crystal; system; functional; remark; result
amorphous Ga2O3; reaction Ga-O + HF → Ga-F + H-O of one molecule with one Ga-O bond, at one 1.84 Å bond picked as typical, with the attacked Ga bonded to 5 O, and the leaving O to 3 Ga at angles of 99° and 129° to the bond, at the transition state; r2SCAN+rVV10; "a learned potential made the glass; other bonds change too; the attacked bond doesn't fully break"; "Bader charge on Ga at the site of attack 1.96 e; q_Bader(leaving O) -1.30 e; Bader charge on the F atom of the molecule -0.79 e; net atomic charge of the transferred H from Bader analysis 0.64 e"
Si46N32C26H28 model of a-SiCN:H at 21 at% H; reaction Si-H + HCl → Si-Cl + H2 of one molecule with one Si-H bond, at one 1.49 Å bond picked for a low transition state and for a low product, with the attacked Si bonded to 1 H, 2 N and 1 C, and the leaving H to 1 Si; r2SCAN+rVV10; "this method missed its lab check on reaction energies; the glass is a bond-switching model; this glass's gap and easiest reactions may be those of defects"; "reaction free energy ΔG (T = 25 °C, p = 1 bar for each gas, byproduct desorbed into the gas) -1.17 eV; reaction free energy ΔG (T = 400 °C, p = 1 bar for each gas, byproduct desorbed into the gas) -1.09 eV; reaction free energy ΔG (T = 900 °C, p = 1 bar for each gas, byproduct desorbed into the gas) -1.00 eV"